Within HSE06, the Er_Si defect in α-silicon nitride (6c Wyckoff site, 4 N neighbors, mean distance 1.74 Å) (remark: this charge state isn't settled) is found to have an Er–N nearest-neighbour bond length for charge -3 of 2.10 Å and an off-center displacement of Er (charge state -3) of 0.23 Å.